DFT results

compound	system	theory	remark	result
a-In–Ga–Zn–O with cation ratio In:Ga:Zn = 5:1:3	metal atom (of those within 4 Å) whose 1s level changes most at an O vacancy (charge +2)	LAK ΔSCF on r2SCAN geometries	not checked against measurements; a learned potential made the glass; without the cell's charged background, about 0.2 eV higher per unit of positive charge; most sites include a lasting rearrangement of the glass	core-level Zn 2p binding-energy shift (relative to its element's mean in the defect-free film, mean over 6 sites where that is Zn) 0.68 eV; core-level Zn 2p binding-energy shift (relative to its element's mean in the defect-free film, lowest of 6 sites where that is Zn) -0.15 eV; core-level Zn 2p binding-energy shift (relative to its element's mean in the defect-free film, highest of 6 sites where that is Zn) 1.22 eV
Rh(CH₃)(CO)₂* + H* -> Rh(CO)₂* + CH₄* on Rh (211)	-	r2SCAN+rVV10//rev-vdW-DF2	the same calculation in rev-vdW-DF2 missed its lab check; the slab's lower magnetic state isn't used	activation barrier from the separately adsorbed reactants 0.86 eV
monoclinic HfO2(001) on amorphous SiO2	O atom (bonded to 2 Si at 1.59 to 1.79 Å with an angle of 134°; 2.3 Å from the defect's centre; 4.1 Å into the amorphous SiO2 from the interface) at interstitial H (charge -1; 5.2 Å into the amorphous SiO2 from the interface) in a stack	PBEsol ΔSCF on HSE06 geometries	atoms' shifts narrowly missed their lab check; one small model of the interface; includes this model's interface dipole	core-level O 1s binding-energy shift (relative to the mean line inside the monoclinic HfO2 without the defect) -0.61 eV; initial-state part of the O 1s shift (relative to the mean line inside the monoclinic HfO2 without the defect) -1.92 eV; final-state (screening) part of the O 1s shift (relative to the mean line inside the monoclinic HfO2 without the defect) 1.31 eV
Ru(0001) surface with an adatom	reaction Ru* + 3 Hhfac(g) → Ru(hfac)3(g) + 1.5 H2(g) at the added Ru atom (originally bonded to 3 Ru), simulation cell with a 1.57 nm² cross-section parallel to the surface	r2SCAN+rVV10	not checked against measurements	overall reaction energy per atom removed -1.33 eV